r2SCAN+rVV10 gives orthorhombic InNd2Te in #63 a formation energy per atom of -1.20 eV atom⁻¹.
the study of doping limits (r2SCAN, against HSE06's band edges) predicts that rhombohedral ScKSe2 in #166 has a p-type pinning energy relative to the VBM of -0.51 eV and an n-type doping limit (E_CBM − EF) of -0.81 eV.